- Pd8SbP2 (space group #12): optB88-vdW density of states within about 0.4 eV of the Fermi energy 0.398 states/eV per atom
- HfAuAg, (110)-oriented film, about 8 Å thick, with Hg for the outermost Ag: v2-sregTM E_vac − E_F 4.47 eV
- Y3Cu4Si2 (space group #12), (001) surface plane, 23.0 Å film: HSE06 (remark: doubtful: it includes the strain energy of another functional's geometry) surface energy per unit area 1.25 J m-2
- BaMgO2 (space group #129): PBEsol computed min. direct gap 2.833 eV
- Mn2Pt5Zn (space group #55): HSE06 computed bandgap energy 0.00 eV
- KLiTlSb (space group #160): LDA (remark: doubtful: the gap is so narrow that the bands may be inverted) effective mass of electrons 0.27 m_0
- Hf4TiN5 (space group #87), (110) surface plane, 5.0 Å film: PBEsol surface energy per unit area 2.48 J m-2
- MgZrGa2 (space group #123), point defect V_Ga×, 32-atom cell, from the pure elements: r²SCAN+D3(BJ)-ATM E_f 1.69 eV
- Hf3Pd2Al3 (space group P-62m): HSE06 density of states within about 0.4 eV of the Fermi energy 0.426 states/eV per atom
- cuprous telluride (space group #12), point defect V_Te×, 24-atom cell, Te-rich: r²SCAN+D3(BJ) E_f 2.06 eV
- SrLuCuSe3 (space group Cmcm), Zr substituting for Lu, 1 in 6: r²SCAN+D3(BJ) computed maximum gap around the Fermi energy 0.703 eV, computed E_LUMO − E_HOMO 0.289 eV
- ScPd14Ag (space group #123), point defect O_i×, 32-atom cell, from the pure elements: r2SCAN E_f -0.12 eV
- Hf3SnN2 (space group #194), point defect V_Hf× (6-fold site), 36-atom cell, from the pure elements: HSE06 (remark: doubtful: it includes the strain energy of another functional's geometry) E_f 2.90 eV
- HgGeSe (space group Pmn21), (110) surface, 16.6 Å film: HSE06 ionization potential 4.67 eV
- tricopper silicide (space group #221), (111) surface plane, 8.3 Å film: HSE03 computed bandgap energy 0.00 eV
- Y3Si4 (space group #63): PBEsol a 3.937 Å, unit cell dimension b 10.42 Å, unit cell dimension c 13.53 Å